MACE-MPA-0 (machine-learned potential) gives the O4PuSr(11-20) surface (space group R-3m) (7.8 Å film) a surface energy of 0.64 J/m².
HSE06 hybrid DFT gives the rubidium hydrosulfide(11-20) surface (space group R3m) (12.9 Å film) a surface energy of 0.18 J/m².
r2SCAN+rVV10 predicts that the CeO6Ti2(11-20) surface (space group P-31m) (7.6 Å film) has a surface energy of 1.38 J/m².
r2SCAN meta-GGA gives the Co4Pt5Zn(110) surface (space group P4/mmm) (7.6 Å film) a surface energy of 2.04 J/m².
EAM (force field) gives the (001) surface of Co2Ag2Cu (space group C2/m) (11.0 Å film) a surface energy of 1.25 J/m².
GGA-PBEsol gives the (100) surface of CuInGa3 (space group P21/m) (11.9 Å film) a surface energy of 0.73 J/m².
DFT-LDA gives the FePt4(100) surface (space group I4/m) (12.2 Å film) (remark: doubtful: it includes the strain energy of another functional's geometry) a surface energy of 2.77 J/m².
BEEF-vdW predicts that the (11-20) surface of CoCu3In6 (space group P3m1) (8.9 Å film) (remark: doubtful: it includes the strain energy of another functional's geometry) has a surface energy of 0.57 J/m².
GGA-PBEsol predicts that the KLiSbTl(11-20) surface (space group R3m) (7.1 Å film) has a surface energy of 0.38 J/m².
WC predicts that the N2ScZr(11-20) surface (space group R-3m) (6.4 Å film) (remark: doubtful: it includes the strain energy of another functional's geometry) has a surface energy of 3.12 J/m².
GGA-PBEsol predicts that the tetragonal sodium alanate(101) surface (9.0 Å film) has a surface energy of 0.25 J/m².
HSE06 hybrid DFT gives the Co2Ni(001) surface (space group I4_1/amd) (15.5 Å film) (remark: doubtful: it includes the strain energy of another functional's geometry) a surface energy of 1.27 J/m².
r2SCAN meta-GGA predicts that the Cs2SbTl(100) surface (space group Imm2) (6.9 Å film) has a surface energy of 0.29 J/m².
r2SCAN meta-GGA gives the GeHf(001) surface (space group Fm-3m) (5.4 Å film) a surface energy of 1.06 J/m².
GGA-PBEsol gives the (11-20) surface of LiCaGaF6 (space group P312) (5.1 Å film) a surface energy of 0.64 J/m².
r2SCAN meta-GGA gives the CoP2RuSc(100) surface (space group I-4m2) (3.8 Å film) a surface energy of 1.83 J/m².
GGA-PBEsol gives the (001) surface of Au2Ga5 (space group C2/c) (7.4 Å film) a surface energy of 0.62 J/m².
SevenNet-0 (machine-learned potential) gives the Ni5Pd(10-10) surface (space group P-62m) (3.8 Å film) a surface energy of 2.27 J/m².
GGA-PBEsol predicts that the full-Heusler MgPd2Sb(110) surface (4.6 Å film) has a surface energy of 0.84 J/m².
r2SCAN+rVV10 gives the Hf6Zn7(10-11) surface (space group R-3m) (13.3 Å film) (remark: doubtful: it includes the strain energy of another functional's geometry) a surface energy of 2.23 J/m².
r2SCAN+D3(BJ)-ATM predicts that the niobium gallium carbide(11-20) surface (space group R-3m) (9.4 Å film) (remark: doubtful: it includes the strain energy of another functional's geometry) has a surface energy of 2.66 J/m².
r2SCAN+SOC gives the (111) surface of Ba2Sr6Au (space group Fm-3m) (7.0 Å film) a surface energy of 0.32 J/m².
r2SCAN+SOC predicts that the (100) surface of Nb6WRh (space group I4/mmm) (4.6 Å film) (remark: doubtful: it includes the strain energy of another functional's geometry) has a surface energy of 2.45 J/m².
PET-OMat-S (machine-learned potential) predicts that the CdHg2Se5Zn2(100) surface (space group I-4m2) (4.2 Å film) has a surface energy of 0.16 J/m².
GGA-PBEsol predicts that the (001) surface of TaNb2Mo3 (space group Pmma) (9.6 Å film) has a surface energy of 3.58 J/m².
GGA-PBEsol predicts that the zinc oxide(001) surface (space group Pbca) (8.4 Å film) has a surface energy of 1.13 J/m².
PET-OMat-S (machine-learned potential) gives the CaF6Mn(001) surface (space group Fm-3m) (8.1 Å film) a surface energy of 0.25 J/m².
MS-PBEl gives the AuIn2Yb(001) surface (space group Cmcm) (7.5 Å film) (remark: doubtful: it includes the strain energy of another functional's geometry) a surface energy of 0.96 J/m².
DFT-LDA gives the CoIn2(101) surface (space group I4/mcm) (4.2 Å film) (remark: doubtful: it includes the strain energy of another functional's geometry) a surface energy of 1.08 J/m².
PET-MAD-S 1.6 (machine-learned potential) gives the (100) surface of La2Sb (space group I4/mmm) (6.9 Å film) a surface energy of 0.86 J/m².
r2SCAN+rVV10 predicts that the (100) surface of ScNbSi (space group P4/nmm) (5.8 Å film) (remark: doubtful: it includes the strain energy of another functional's geometry) has a surface energy of 2.25 J/m².
PET-OMat-S (machine-learned potential) predicts that the Bi2Ca6Pd(10-10) surface (space group P-62m) (14.5 Å film) has a surface energy of 0.43 J/m².